{"compound": "Au1 Pd1 Sn2", "space_group": "P-3m1, no. 164", "system": "(11-20) face, 4.2-Å-thick slab", "method": "DFT-PBEsol", "remark": "doubtful: it includes the strain energy of another functional's geometry", "surface energy [J/m2]": 0.81}
{"compound": "γ-lithium metaborate", "system": "(110) face, 4.5-Å-thick slab", "method": "PW91", "remark": "doubtful: it includes the strain energy of another functional's geometry", "surface energy [J/m2]": 0.66}
{"compound": "B2 nickel monoaluminide", "system": "(110) face, 6.1-Å-thick slab", "method": "DFT-PBE", "surface energy [J/m2]": 1.73}
{"compound": "Cu3 In1 O2", "space_group": "P2, no. 3", "system": "(100) face, 9.1-Å-thick slab", "method": "PBE+U", "remark": "doubtful: it includes the strain energy of another functional's geometry", "surface energy [J/m2]": 0.47}
{"compound": "titanium diantimonide (TiSb2)", "space_group": "I4/mcm, no. 140", "system": "(101) face, 6.5-Å-thick slab", "method": "DFT-r2SCAN", "surface energy [J/m2]": 0.93}
{"compound": "fluorite-type cobalt disilicide", "system": "(111) face, 12.3-Å-thick slab", "method": "DFT-PBE", "remark": "doubtful: it includes the strain energy of another functional's geometry", "surface energy [J/m2]": 1.59}
{"compound": "WC-type molybdenum monophosphide", "system": "(11-20) face, 4.8-Å-thick slab", "method": "DFT-PBE", "remark": "doubtful: it includes the strain energy of another functional's geometry", "surface energy [J/m2]": 2.25}
{"compound": "Co1 Cu2", "space_group": "Fm-3m, no. 225", "system": "(111) face, 12.8-Å-thick slab", "method": "MACE-MPA-0 (machine-learned potential)", "remark": "doubtful: the cells may differ in a second way, such as a distortion that only some of them made, so their differences needn't come from the stated change", "surface energy [J/m2]": -1.28}